Calculated properties

DFT (r2SCAN) gives monoclinic La<sub>4</sub>NiAl (P2<sub>1</sub>/m, monoclinic) a plasma frequency of 2.24 eV, a root-mean-square Fermi velocity of 2.42 ×10⁵ m/s, a figure of merit ρ<sub>0λ</sub> of 25.9 ×10⁻¹⁶ Ω m², a lowest plasma frequency ω<sub>p</sub> of 1.85 eV, a maximum plasma energy ħω_p of 2.52 eV and an electrical resistivity times electron mean free path (ρ·λ) for transport along the best axis of 21.6 ×10⁻¹⁶ Ω m².